First-principles data

| crystal | space group | system | method | remark | result |
|---|---|---|---|---|---|
| orthorhombic HfSi | Pnma | - | PBEsol | not checked against measurements | E$_f$(Schottky) per formula unit, defects at infinite separation 4.69 eV; formation energy of a well-separated antisite pair 8.11 eV; formation energy of an Hf Frenkel pair (isolated vacancy and interstitial) 11.42 eV; formation energy of an Si Frenkel pair (isolated vacancy and interstitial) 6.88 eV |
| tetragonal TiAl$_3$ | I4/mmm | TiAl3 prototype, Pearson symbol tI8 | r2SCAN | not checked against measurements; uses lower magnetic states in which it wasn't relaxed | E$_f$(Schottky) per formula unit, defects at infinite separation 8.61 eV; formation energy of a well-separated antisite pair 2.68 eV; formation energy of an Al Frenkel pair (isolated vacancy and interstitial) 4.63 eV; formation energy of an Ti Frenkel pair (isolated vacancy and interstitial) 6.32 eV |
| tetragonal LaSi$_2$ | I4$_1$/amd | - | RPBE | not checked against measurements | E$_f$(Schottky) per formula unit, defects at infinite separation 2.16 eV; formation energy of a well-separated antisite pair 6.81 eV; formation energy of an La Frenkel pair (isolated vacancy and interstitial) 8.09 eV; formation energy of an Si Frenkel pair (isolated vacancy and interstitial) 3.00 eV |
| cubic ZrAl$_3$ | Pm-3m | - | r2SCAN | not checked against measurements | E$_f$(Schottky) per formula unit, defects at infinite separation 2.66 eV; formation energy of a well-separated antisite pair 2.70 eV; formation energy of an Al Frenkel pair (isolated vacancy and interstitial) 4.05 eV; formation energy of an Zr Frenkel pair (isolated vacancy and interstitial) 4.14 eV |